Formula; Case; Theory; Remark; Log10 of the uptake rate on Cu(111) over that on SiO2 (150 °C); Log10 of the uptake rate on Cu(111) over that on SiO2 (250 °C); Log10 of the uptake rate on Cu(111) over that on SiO2 (350 °C)
Cu(111) (clean) vs. a-SiO2 (4.1 OH nm⁻²); "initial uptake of (cyclopentadienyl)tris(dimethylamido)hafnium after the inhibitor acetylacetone (enol) (100 Pa; a full layer wherever it stays), precursor at 10 Pa"; transition-state theory on r²SCAN+rVV10 (no better than guessing on published processes); "this method missed its lab check on sticking probabilities; first steps on ideal surfaces, not a film's selectivity; one patch of a glass that a learned potential made; the slab has a lower form; this approach missed its lab check on selectivity; uptake on Cu(111) is rough"; -14.2; -12.7; -11.7